First-principles data

ThMn3Au2 (P6/mmm), double counting: fixed, kelvin: 600 by r2SCAN+DMFT at 600 K with a fixed double counting, paramagnetic -> PM-state E_gap (DMFT) 0.0 eV, largest dynamically screened local magnetic moment along a single axis in the paramagnetic phase (DMFT) 3.39 μ_B, maximum DMFT instantaneous local moment √⟨m_z²⟩ 3.57 μ_B